DFT results

Task: estimate the rev-vdW-DF2//r2SCAN+rVV10 result for the reaction Si-H* + Si2Cl6 → Si-Si(SiCl3)Cl2* + HCl on H-passivated Si(100)-2×1 with each dimer atom bonded to one H (1.18 nm² supercell) (remark: r2SCAN+rVV10 missed its lab check on barriers).
Answer: activation energy from the adsorbed state 1.73 eV and E_TS relative to the separated reactants 1.27 eV

Q: What does RPBE//r2SCAN+rVV10 give for the reaction O-Hf(OMe)3* + H2O + H2O → O-Hf(OH)(OMe)2* + MeOH + H2O (co-reactant's ligand exchange; following O-H* + Hf(OMe)4 → O-Hf(OMe)3* + MeOH; the grafted Hf is bonded to one O and one OH of the surface) on α-cristobalite SiO2(101) terminated by 4.9 non-geminal single silanol groups per nm² (1.63 nm² surface cell) (remark: r2SCAN+rVV10 missed its lab check on barriers; a lower path may exist)?
A: The activation barrier relative to the adsorbed state is 0.35 eV, the E_TS relative to separated reactants is -0.26 eV, the barrier for the back reaction of the adsorbed products is 0.28 eV and the ΔE‡_overall, largest rise from any state to a subsequent one, desorption step included is 0.54 eV.